Computed values

crystal; symmetry; system; method; result
AgLaMg2; F-43m; neutral Mg_{La} defect, 64-atom cell; optB88-vdW; density of states within about 0.4 eV of the Fermi energy 0.653 states/eV per atom
Ga5AlP5Sb; Pmm2; Sn substituting for P (site 2 of 5), 1 in 20; LDA; "calculated largest spacing between adjacent energy levels near the Fermi level 0.493 eV; calculated gap between the highest occupied and lowest unoccupied levels 0.000 eV"
Hg2MgTe3; Cc; -; PBEsol+D3(BJ); calculated lowest direct bandgap 0.378 eV
V2ZrCaO8; I-4m2; (1 0 0) surface, 10.5 Å film; HSE06; "average nearest-neighbor distance 1.779 Å; film thickness (nucleus to nucleus) 9.605 Å; closest atom–atom distance 1.610 Å"